Simulation summary

NiAl (110) on top of SnSe (100) [Pnma]; r²SCAN+rVV10 with HSE06 band edges (remark: this method failed a lab check: a barrier's change between two metals on one substrate); φBn 0.500 eV; φBp 0.483 eV
Au (111)/1L WSSe (S side down) contact; r²SCAN+rVV10 with HSE06 band edges (remark: this method failed a lab check: a barrier's change between two contacts, against spectra); φBn 0.602 eV; φBp 1.33 eV
Pt2Si (101) on top of Ge (111); r²SCAN+rVV10 with HSE06 band edges (remark: this method failed a lab check: a barrier's change between two metals on one substrate); φBn 0.870 eV; φBp -0.199 eV
fcc Co (111) on top of Ge2Sb2Te5 (0001); r²SCAN+rVV10 with HSE06 band edges (remark: this method failed a lab check: a barrier's change between two metals on one substrate); φBn -0.0704 eV; φBp 0.403 eV